| crystal | space group | method | result |
|---|---|---|---|
| Br4Cl2ThTl2 | C2/m | r2SCAN+rVV10 | average Bader volume per Tl atom 33.4 Å³; average Bader volume per Th atom 20.4 Å³; average Bader volume per Br atom 37.2 Å³; average Bader volume per Cl atom 32.6 Å³ |
| K2Li2Te4Th | C2/m | r2SCAN+rVV10 | average Bader volume per K atom 23.4 Å³; average Bader volume per Li atom 3.9 Å³; average Bader volume per Th atom 23.9 Å³; average Bader volume per Te atom 53.8 Å³ |
| LiCePu2S4 | P2/m | r2SCAN | average Bader volume per Li atom 4.1 Å³; average Bader volume per Ce atom 20.4 Å³; average Bader volume per Pu atom 21.2 Å³; average Bader volume per S atom 28.7 Å³ |
| FeNiSb2Zr2 | R3m | r2SCAN | average Bader volume per Zr atom 14.9 Å³; average Bader volume per Fe atom 15.5 Å³; average Bader volume per Ni atom 16.0 Å³; average Bader volume per Sb atom 25.9 Å³ |
| BaLaO6SrW | P-1 | r2SCAN+U | average Bader volume per Ba atom 22.9 Å³; average Bader volume per Sr atom 17.7 Å³; average Bader volume per La atom 17.9 Å³; average Bader volume per W atom 9.7 Å³; average Bader volume per O atom 14.6 Å³ |
| Sc5Zn | C2/m | r2SCAN | average Bader volume per Sc atom 20.2 Å³; average Bader volume per Zn atom 30.7 Å³ |
| Cs2F10H4Ti | P21/c | r2SCAN | average Bader volume per Cs atom 34.9 Å³; average Bader volume per Ti atom 6.5 Å³; average Bader volume per H atom 1.0 Å³; average Bader volume per F atom 16.8 Å³ |
| Ho5Ge3C | P63/mcm | r2SCAN | average Bader volume per Ho atom 17.0 Å³; average Bader volume per Ge atom 31.7 Å³; average Bader volume per C atom 16.9 Å³ |
| Zn2InCr3S8 | R-3m | r2SCAN | average Bader volume per Zn atom 13.7 Å³; average Bader volume per In atom 14.1 Å³; average Bader volume per Cr atom 9.8 Å³; average Bader volume per S atom 24.0 Å³ |
| CuF7Rb4 | C2/m | r2SCAN | average Bader volume per Rb atom 25.8 Å³; average Bader volume per Cu atom 7.2 Å³; average Bader volume per F atom 16.0 Å³ |
| CTaZr | P3m1 | r2SCAN | average Bader volume per Zr atom 14.5 Å³; average Bader volume per Ta atom 18.9 Å³; average Bader volume per C atom 12.6 Å³ |
| NBrCl | P-1 | r2SCAN+rVV10 | average Bader volume per N atom 18.0 Å³; average Bader volume per Br atom 31.8 Å³; average Bader volume per Cl atom 27.9 Å³ |